First-principles data

crystal  symmetry  method  result
RbCoScCl6  C2, no. 5  r2SCAN+U+rVV10  magnetisation 0.14 T
ZrNb3Fe8  R3m, no. 160  r²SCAN  magnetisation 1.17 T; spin polarisation at Fermi level 33 %
CsNaNp2Cl8  C2/m, no. 12  r2SCAN+rVV10  magnetisation 0.27 T
MnPd15Sn4  P4/mmm  r²SCAN  magnetisation 0.18 T; spin polarisation at Fermi level -6 %
K3NaAm2O6  C2/c  r²SCAN  magnetisation 0.60 T
CsNaNpF6  P-31c, no. 163  r²SCAN  magnetisation 0.17 T
Ta2MnCo9  P4/mmm, no. 123  r²SCAN  magnetisation 1.08 T; spin polarisation at Fermi level -70 %
CrNi6Rh2  C2/m, no. 12  r²SCAN  magnetisation 0.25 T; spin polarisation at Fermi level -61 %
Fe3Co4  I4/mmm, no. 139  r²SCAN  magnetisation 2.35 T; spin polarisation at Fermi level -26 %
Nb3MoSeS7  R3m, no. 160  r2SCAN+rVV10  magnetisation 0.12 T; spin polarisation at Fermi level -75 %
MgZn2Cr3O8  R-3m, no. 166  r2SCAN+U  magnetisation 0.65 T; spin polarisation at Fermi level 100 %
Fe3Ni4Ir  C2/m, no. 12  r²SCAN  magnetisation 1.56 T; spin polarisation at Fermi level -38 %
CuZnRuO4  Imma  r2SCAN+U  magnetisation 0.30 T
TaNbMnB4  Imm2, no. 44  r²SCAN  magnetisation 0.43 T; spin polarisation at Fermi level -16 %
Ni4Rh  I4/mmm, no. 139  r²SCAN  magnetisation 0.81 T; spin polarisation at Fermi level -70 %
CaSc  P4/nmm, no. 129  r²SCAN  magnetisation 0.081 T; spin polarisation at Fermi level -52 %
CeBiNpN2  I4mm, no. 107  r²SCAN  magnetisation 0.32 T; spin polarisation at Fermi level 53 %
Mn3CoPt12  P4/mmm, no. 123  r²SCAN  magnetisation 0.85 T; spin polarisation at Fermi level 21 %
Cs2RbNpCl6  P21/c  r2SCAN+rVV10  magnetisation 0.13 T
Sc6CoGa2  P-62m, no. 189  r²SCAN  magnetisation 0.18 T; spin polarisation at Fermi level 77 %
K3MnNp2Te6  C2/m  r2SCAN+rVV10  magnetisation 0.34 T; spin polarisation at Fermi level 100 %
ScCo2C  P6_222, no. 180  r²SCAN  magnetisation 0.091 T; spin polarisation at Fermi level -26 %
Na5Pu3O12  P-62m, no. 189  r²SCAN  magnetisation 0.21 T; spin polarisation at Fermi level 100 %
Y2Fe2Al  P4/mbm  r²SCAN  magnetisation 0.45 T; spin polarisation at Fermi level -15 %
Fe2Pt6Au  C2/m, no. 12  r²SCAN  magnetisation 0.74 T; spin polarisation at Fermi level -34 %
K3Ce3TiSe8  R-3m, no. 166  r2SCAN+rVV10  magnetisation 0.074 T; spin polarisation at Fermi level 89 %
LaMnOSe2  C2/m, no. 12  r²SCAN  magnetisation 0.48 T; spin polarisation at Fermi level 91 %
CaYNi  C2/m, no. 12  r²SCAN  magnetisation 0.036 T; spin polarisation at Fermi level -1 %
Sr4NiRuO8  Cmmm, no. 65  r2SCAN+U  magnetisation 0.25 T; spin polarisation at Fermi level 100 %
CsPuMo2O8  P-3m1, no. 164  r2SCAN+U  magnetisation 0.22 T
Ca3NiTiO6  R-3c, no. 167  r2SCAN+U  magnetisation 0.18 T
Cs4Ca3PuCl12  Im-3m, no. 229  r2SCAN+rVV10  magnetisation 0.11 T